Simulation summary

With PBEsol, we obtain for Hf3N4Zr [Pmm2] a bulk modulus B_0 of 275 GPa. Calculations on MnV3Zr2 [R-3m] with PET-OMat-S (machine-learned potential) yield a bulk modulus B_0 of 140 GPa. With PET-OMat-S (machine-learned potential), we obtain for CaScSeTe [R3m] a bulk modulus B_0 of 53 GPa. Calculations on Al2AuCu9 [P-3m1] with PBEsol yield a bulk modulus B_0 of 158 GPa. With HSE06, we obtain for KNaS2Zn [C2/c] a bulk modulus B_0 of 29 GPa. With SevenNet-l3i5+D3(BJ) (machine-learned potential), we obtain for As2In2KORb [Cm] a bulk modulus B_0 of 24 GPa. Calculations on CaO4VZn [Imma] with PET-OMat-S (machine-learned potential) yield a bulk modulus B_0 of 76 GPa. With PBEsol, we obtain for Ca2PdZn2 [Immm] a bulk modulus B_0 of 54 GPa. With LDA, we obtain for ε-iron a bulk modulus B_0 of 350 GPa. When Fe (Im-3m) is measured, the bulk modulus is 160 GPa (approximate). Calculations on Cu4SiGeTe6 [Cm] with SevenNet-0 (machine-learned potential) yield a bulk modulus B_0 of 50 GPa. With PET-OMAD-S (machine-learned potential), we obtain for HgSe4Zn3 [P3m1] a bulk modulus B_0 of 57 GPa. Calculations on Al3CoSi2Y3 [P-62m] with SG4 yield a bulk modulus B_0 of 103 GPa. Calculations on CsK3H4S4 [R3m] with SevenNet-0 (machine-learned potential) yield a bulk modulus B_0 of 9 GPa. With PET-OMAD-S (machine-learned potential), we obtain for pyrite-type ruthenium ditelluride (3 GPa) a bulk modulus B_0 of 131 GPa. With PET-MAD-S 1.6+D3(BJ) (machine-learned potential), we obtain for GeHfO8Si2 [Immm] a bulk modulus B_0 of 263 GPa. With SevenNet-0 (machine-learned potential), we obtain for CaClO2Sb [P2_1/m] a bulk modulus B_0 of 42 GPa.